First-principles data

Zn on Si's site near the interface of amorphous SiO₂ on amorphous InGaZnO₄ (model 2), at a depth of 0.9 Å in amorphous SiO₂ from interface 2, 4-fold coordinated by O / TASK (remark: one site in one model; includes a wider rearrangement of the stack; not converged with the cell's size; the same calculation in HSE06 missed its lab check) / -1/-2 CTL referenced to the VBM of amorphous InGaZnO₄: 0.20 eV
interstitial O near the interface of amorphous HfO2 on amorphous InGaZnO4, 3.2 Å into the amorphous HfO2 from interface 2, bonded to 1 Hf + 1 O at charge +2, bonded to 1 Ga + 2 In + 1 Zn at charge -2 / DFT-HSE06 (remark: one site in one model; a metastable level; the glass itself may hold the carrier; the defect moves or rebonds away from this site; its depth differs with its charge; this method missed its lab check) / +1/0 CTL referenced to the VBM of amorphous InGaZnO₄: 0.55 eV / separation between the amorphous InGaZnO₄ conduction-band edge and the +1/0 trap level, E_C − E_t: 2.07 eV / +1/0 CTL referenced to the VBM of amorphous HfO₂: 0.05 eV / separation between the amorphous HfO₂ conduction-band edge and the +1/0 trap level, E_C − E_t: 5.50 eV